First-principles data

rev-vdW-DF2//r2SCAN+rVV10 run on bare TiN(100), H2 adsorbed on a full inhibitor layer of butanoic acid (bound by nPrCOOH → C4H7O2* + ½ H2; 5.6 per nm²), 1.78 nm² cell (remark: r2SCAN+rVV10 missed its lab check on layers' densities and losses) finished: adsorption energy of the intact molecule, negative when bound = -0.04 eV
r2SCAN+rVV10 run on pristine W(110), MoCl5 adsorbed on a full inhibitor layer of benzenethiol (bound by PhSH → C6H5S* + ½ H2; 2.0 per nm²), less one molecule per cell,, 1.48 nm² supercell (remark: not checked against measurements) finished: adsorption energy of the intact molecule, negative when bound = -6.98 eV
optB88-vdW//r2SCAN+rVV10 run on methylated amorphous SiO2 (a model of SiOCH), with 2.8 Si-CH3 and 1.4 OH per nm², carrying the product of O-H* + Mo(cht)(CO)3 → O-Mo(CO)3(cht·H)*, H2 adsorbed, 1.45 nm² supercell (remark: not checked against measurements; one patch of a glass that a learned potential made; the precursor's own reaction is doubtful; the slab may have a lower form) finished: adsorption energy of the intact molecule, negative when bound = -0.10 eV
rev-vdW-DF2//r2SCAN+rVV10 run on bare Ru(0001), TiBr4 adsorbed on a full inhibitor layer of aniline (bound by aniline → C6H6N* + ½ H2; 1.9 per nm²), less one molecule per cell,, 1.57 nm² cell (remark: not checked against measurements; a better pose may have been missed) finished: adsorption energy of the intact molecule, negative when bound = -1.14 eV
r2SCAN+rVV10 run on bare Cu(111), bis(ethylcyclopentadienyl)ruthenium adsorbed on a full inhibitor layer of imidazole (bound by imidazole → C3H3N2* + ½ H2; 6.1 per nm²), 1.48 nm² cell (remark: not checked against measurements) finished: adsorption energy of the intact molecule, negative when bound = -0.68 eV
rev-vdW-DF2//r2SCAN+rVV10 run on amorphous HfO₂ surface bearing 6.7 OH groups per nm², HfCl4 adsorbed on a full inhibitor layer of FC6H4NH2 (bound by FC6H4NH2 + OH* → C6H5NF* + H2O; 3.3 per nm²), less one molecule per cell,, 1.19 nm² supercell (remark: not checked against measurements; includes a rearrangement of the surface; one patch of a glass that a learned potential made) finished: adsorption energy of the intact molecule, negative when bound = -2.33 eV
optB88-vdW//r2SCAN+rVV10 run on disordered RuO₂/Ru(0001) with 3.8 OH nm⁻², a stand-in for ruthenium's native oxide, tricarbonyl(trimethylenemethane)ruthenium adsorbed on a full inhibitor layer of pyridine (bound by pyridine → pyridine*; 1.9 per nm²), less one molecule per cell,, 1.57 nm² supercell (remark: not checked against measurements; its electronic state is in doubt; one patch of a glass that a learned potential made) finished: adsorption energy of the intact molecule, negative when bound = -1.19 eV
r2SCAN+rVV10 run on pristine Mo(110), WCl5 adsorbed, 1.12 nm² supercell finished: adsorption energy of the intact molecule, negative when bound = -6.05 eV
r2SCAN+rVV10 run on amorphous Al₂O₃ surface bearing 7.2 OH groups per nm², H2 adsorbed on a full inhibitor layer of trimethoxy(phenyl)silane (bound by SiPh(OMe)3 + H* → SiC8H11O2* + CH4O; 1.8 per nm²), 1.11 nm² supercell (remark: this method missed its lab check on layers' densities and losses; one patch of a glass that a learned potential made; the slab has a lower form) finished: adsorption energy of the intact molecule, negative when bound = -0.08 eV